{"compound": "ScBi3Se4TeS", "space_group": "Cm, #8", "method": "DFT-LDA", "remark": "doubtful: it includes the strain energy of another functional's geometry", "excess enthalpy over a mechanical mixture of C2/m Bi4Se4TeS and C2/m Sc4Se4TeS [meV/atom]": 5.112}